Calculated properties

| Crystal | Space group | Case | Functional | Remark | Result |
|---|---|---|---|---|---|
| LaInAl | No. 194 | - | optPBE-vdW | - | volume 27 A^3/atom |
| BaIrF6 | No. 166 | - | AM05 | - | magnetic moment per atom 0.1 Bohr magnetons per atom |
| CsRbSn2O3 | R-3m | at 1.5 GPa | GGA-PBEsol | - | lowest q = 0 optical phonon frequency ν_opt (minus sign if imaginary) 51.19 cm-1 |
| CdHg4Se3Te2 | No. 8 | - | r²SCAN | - | volume 32 A^3/atom |
| BaSr2MgTe4 | P2/m | - | GGA-PBEsol | - | conduction-band effective mass 0.17 m_e |
| GeSiCSn | No. 156 | at 5 GPa | LDA | - | N(E) within ~0.2 eV of EF 0.052 states/eV per atom |
| YGeNO2 | No. 74 | - | HSE | - | calculated energy gap 2.9 eV |
| Pd2In3 | No. 164 | -1.2% uniaxial strain along [0001] | TM | - | volume 20 A^3/atom |
| CClF3 | No. 36 | at 2 GPa | LDA | - | calculated energy gap 6.7 eV |
| Ca2WO5 | C2 | - | PET-OMAD-S (machine-learned potential) | - | bulk modulus K 87 GPa |
| VMn3Ga2C2 | No. 156 | - | GGA-PBEsol | - | enthalpy of formation -0.3 eV/atom |
| AlB2As3 | No. 156 | - | AFQMC | - | cohesive energy (E_coh) 4.161 eV/atom |
| NaAgAl2S4 | No. 82 | +2% biaxial strain in the (001) plane | GGA-PBEsol | - | lowest q = 0 optical phonon frequency ν_opt (minus sign if imaginary) 57.28 cm-1 |
| CsAuF5 | No. 12 | - | WC | doubtful: it includes the strain energy of another functional's geometry | enthalpy of formation -1.6 eV/atom |
| CdZn5Te6 | P3m1 | on the lattice of MgZn5Te6 | r2SCANh | - | calculated energy gap 2.0 eV |
| NiGa | Cmcm | on the lattice of NbGa | GGA-PBEsol | without LO-TO splitting | highest phonon wavenumber at q = 0 (without LO–TO splitting) 191 cm-1 |
| Au2CrO2 | P-3m1 | +1% biaxial strain in the (0001) plane | HSE | - | volume 13 A^3/atom |
| NaAsF6 | No. 148 | - | WC | - | calculated energy gap 4.8 eV |
| KTl2InBr4 | P2/m | - | r2SCAN+SOC | - | calculated lowest direct bandgap 1.972 eV |
| Sc6Co2Ni3Pt | No. 107 | - | GGA-PBEsol | - | enthalpy of formation -0.6 eV/atom |
| WP2 | No. 12 | - | r²SCAN | - | N(E) within ~0.2 eV of EF 0.269 states/eV per atom; direction-averaged Drude plasma frequency 2.877 eV; direction-averaged ρλ 27.71 10⁻¹⁶ Ω m² |
| CsKNaAs | No. 164 | - | HSE | doubtful: two programs disagree under PBEsol | unit-cell parameter c 12.13 angstrom |
| PdPtSn2S8 | No. 2 | - | r2SCAN0 | - | calculated energy gap 1.9 eV |
| GaBNP | No. 156 | at 2 GPa | GGA-PBEsol | - | lowest q = 0 optical phonon frequency ν_opt (minus sign if imaginary) 154.5 cm-1; lattice thermal conductivity at 300 K, averaged over x, y and z 146.5 W m-1 K-1; lattice contribution to the thermal conductivity normal to the c axis at 300 K 170.7 W m-1 K-1; phonon thermal conductivity along the c-axis at 300 K 98.15 W m-1 K-1; average κL at 300 K (isotopically pure) 156.3 W m-1 K-1 |
| GaIn4As3P2 | No. 160 | - | GFN1-xTB (tight binding) | without LO-TO splitting | highest phonon wavenumber at q = 0 (without LO–TO splitting) 343 cm-1 |
| Ca2PdH4 | No. 139 | - | LDA | - | volume 11 A^3/atom |
| SrMgZnGa2 | No. 119 | +1.5% biaxial strain in the (110) plane | rev-vdW-DF2 | - | N(E) within ~0.2 eV of EF 0.446 states/eV per atom; strain energy per atom 2.742 meV per atom; average in-plane normal stress (+ tensile, − compressive) 1.353 GPa |
| BaRu2AsP | No. 107 | - | GGA-PBEsol | - | electrical resistivity at 300 K 24 μΩ cm |
| MgCd3Ge2O8 | No. 166 | - | PBEsol+D3(BJ) | doubtful: it includes the strain energy of another functional's geometry | enthalpy of formation -1.6 eV/atom |
| La3YS8 | No. 1 | - | vdW-DF-C09 | - | hole effective mass (harmonic mean over directions) 0.807 m_e |
| Cu2TlAlSe4 | No. 121 | - | PET-OMat-S (machine-learned potential) | - | bulk modulus K 54 GPa |
| NaGeP | No. 186 | - | GGA-PBEsol | - | bulk modulus K 43 GPa |